DFT results

TiCoNi2Al2 (space group Amm2), (010) surface, 8.3 Å film by PBEsol => specific surface energy 1.86 J/m^2
Nb (space group Im-3m), (111) surface, 4.8 Å film by rev-vdW-DF2 => E_vac − EF 3.93 eV; vs measured: work function = 4.36 eV (bcc, single crystal, (111) face)
GeSi2N4 (space group I-42d), neutral missing silicon atom (VSi), supercell of 28 atoms by PBE => theoretical largest spacing between adjacent energy levels near the Fermi level 2.315 eV, theoretical energy separation between the highest filled and lowest empty states 0.000 eV
Au2O3 (digold trioxide) (space group Fdd2), (010) surface, thickness t = 9.6 Å by PBE => conduction band minimum below the vacuum level 6.13 eV
BaGaAu4 (space group P6/mmm) by PET-OMAD-S (machine-learned potential) => volume 22.6 Å^3/atom
(010) Zr3Ti2VC6 surface (space group C2/m), thickness t = 14.3 Å by PBE => E_vac − EF 3.26 eV
ordered Hf0.75Zr0.25O2 (space group P1), neutral missing hafnium atom (VHf) (site 1 of 3), supercell of 24 atoms by MS2 => cell spin magnetic moment 4 μB, maximum local spin moment 0.673 μB
ordered In0.5Ga0.5P0.25Sb0.75 (space group C2) by PBE => enthalpy of formation -0.16 eV atom⁻¹